Computed values

## rhombohedral Sc$_{4}$IrPt$_{2}$Zn [R-3m, no. 166], substitutional Zr impurity at the Sc site (ZrSc) (8-fold site), substitution level 1/16
r2SCAN results
substitution energy: 0.61 eV

## Ta6VRu [I4/mmm], Ag substituting for Ru, 1 in 4
MS-PBEl results
remark: doubtful: it includes the strain energy of another functional's geometry
substitution energy: 2.32 eV

## orthorhombic LuH$_{2}$O$_{2}$Cl [Pnma, no. 62], substitutional Br impurity at the Cl site (BrCl), substitution level 1/8
MACE-MPA-0 (machine-learned potential) results
substitution energy: 0.56 eV

## monoclinic Ba$_{3}$NF$_{3}$ [P2$_{1}$/m, no. 11], substitutional P impurity at the N site (PN), substitution level 1/4
r2SCAN+D3(BJ) results
substitution energy: -0.52 eV

## tetragonal HfTiInAl [P4mm, no. 99], substitutional Nb impurity at the Hf site (NbHf), substitution level 1/8
PET-OMat-S (machine-learned potential) results
substitution energy: 0.09 eV

## rhombohedral barium titanate, substitutional Cu impurity at the Ti site (CuTi), substitution level 1/9
r2SCAN+D3(BJ)-ATM results
substitution energy: 10.39 eV

## theta-alumina, substitutional Ge impurity at the Al site (GeAl) (4-fold site), substitution level 1/24
r2SCAN results
substitution energy: 6.28 eV

## monoclinic Ag$_{2}$MnF$_{5}$ [C2/c, no. 15], substitutional Hg impurity at the Ag site (HgAg), substitution level 1/8
PBEsol results
remark: doubtful: it relaxed to a cell whose proportions differ from the given one's by over 8%
substitution energy: -0.16 eV

## cubic VPt$_{3}$ [Pm-3m, no. 221], substitutional Rh impurity at the Pt site (Rh$_{\mathrm{Pt}}$), substitution level 1/24
PBEsol results
substitution energy: -0.01 eV

## kesterite CZTSe, substitutional Ir impurity at the Cu site (IrCu) (site 1 of 2), substitution level 1/10
HSE06 results
remark: doubtful: it includes the strain energy of another functional's geometry
substitution energy: 3.00 eV

## chalcopyrite zinc tin arsenide, substitutional Au impurity at the Zn site (AuZn), substitution level 1/8
r2SCAN results
substitution energy: 1.26 eV

## trigonal SrBi$_{2}$O$_{6}$ [P-31m, no. 162], substitutional Cu impurity at the Bi site (CuBi), substitution level 1/6
r2SCAN results
substitution energy: 3.77 eV